Computed values

Q: What does HSE06 give for cubic cesium hexachloroprotactinate(IV) in #225?
A: The calculated bandgap is 3.41 eV.

Task: estimate the r2SCAN result for tetragonal Rh3Sn intermetallic in #139.
Answer: net spin moment 0.22 μB/atom

Task: estimate the r2SCAN result for cubic strontium gold arsenide (Sr2AuAs) in #225.
Answer: clamped-ion dielectric permittivity ε(∞) 17.82, frequency of the lowest Γ-point optical mode 64 cm^-1 and highest zone-centre phonon wavenumber with the longitudinal-optical (LO) correction 159 cm^-1

Q: What does HSE06 give for monoclinic HgBO2 in #5?
A: The calculated lowest direct bandgap is 4.21 eV and the density is 5.65 g cm⁻³.

Task: estimate the PBEsol result for Y2PPo in R-3m.
Answer: resistivity ρ at 300 K 27.2 μΩ·cm

Task: estimate the r2SCAN result for Th2O2NF in Pmmn.
Answer: formation energy from the elements -3.63 eV atom⁻¹

Q: What does r2SCAN+D4, averaged at 300 K give for ZrCl2 in P63/mmc?
A: The mean hole effective mass mh* is 0.72 m0.

Q: What does r2SCAN give for hexagonal HfCuSn intermetallic in #186?
A: The density is 10.88 g cm⁻³, the signed distance to the hull of all other phases (positive above) is -12 meV atom⁻¹, the E_coh per atom is 4.80 eV atom⁻¹ and the total DOS at the Fermi energy is 0.33 per eV per atom.

Q: What does r2SCAN+rVV10 give for tetragonal sodium cadmium tin telluride (Na2CdSnTe4) in #121?
A: The net spin moment is 0.00 μB/atom.

Task: estimate the PBE result for monoclinic iron tetraphosphide in #15.
Answer: density 4.07 g cm⁻³, signed distance to the hull of all other phases (positive above) 12 meV atom⁻¹ and E_coh per atom 4.16 eV atom⁻¹
As measured, FeP4 (monoclinic, P21/c) has a density of 4.133 g/cm³.

Q: What does r2SCAN, of the electrons alone, at long wavelengths give for orthorhombic perovskite strontium zirconium trioxide in #62?
A: The RI is 2.061 and the birefringence is 0.009.

Q: What does HSE06 give for tetragonal cesium gallium oxide (CsGaO2) in #122?
A: The calculated bandgap is 4.95 eV.

Task: estimate the r2SCAN+rVV10 result for tetragonal magnesium cadmium manganese telluride (MgCd2MnTe4) in #121.
Answer: effective mass of electrons 0.24 m0

Task: estimate the r2SCAN result for chalcopyrite-type CuPN2.
Answer: density 5.32 g cm⁻³, signed distance to the hull of all other phases (positive above) 16 meV atom⁻¹ and E_coh per atom 4.48 eV atom⁻¹

Q: What does r2SCAN, from the Fermi surface give for trigonal titanium tantalum sulfide (TiTa2S6) in #162?
A: The mean intraband plasma frequency is 4.03 eV.

Task: estimate the r2SCAN result for hexagonal manganese osmium arsenide (MnOsAs) in #189.
Answer: density 11.83 g cm⁻³, signed distance to the hull of all other phases (positive above) 207 meV atom⁻¹, E_coh per atom 4.83 eV atom⁻¹ and total DOS at the Fermi energy 0.29 per eV per atom